First-principles data

| Compound | Case | Method | Remark | CQ(⁹¹Zr) [MHz] | Voronoi atomic spin population ρ [electrons] |
|---|---|---|---|---|---|
| monoclinic ZrO2 | strontium dopant on a zirconium site, charge -1, spin 1/2, about C1 symmetry, nucleus: Zr with 7 O at 2.05 to 2.25 Å, 3.14 Å from the atom with the most spin | r2SCAN on HSE06 geometries | this charge is never the stable one | -20.3 | -0.004 |